Computed values

We ran HSE06 with spin-orbit coupling where it matters, at 300 K on zinc-blende ZnO and found that its hole density-of-states effective mass (HSE06) is 2.88 m₀.
We ran r2SCANh on Mn2TiO4 [P4322, No. 95] and found that its largest atomic magnetic moment is 4.17 μ_B, its saturation magnetization is 0.00 T and its FM stabilisation energy against the most favourable competing order is -53 meV per magnetic atom. In the lab, it shows an ordered moment of 4.8 μB (α, for Mn, Mn II and Mn III sites, neutron diffraction). In the lab, Mn2TiO4 (β, Fd-3m) shows a saturation moment per atom of 0.071 μB.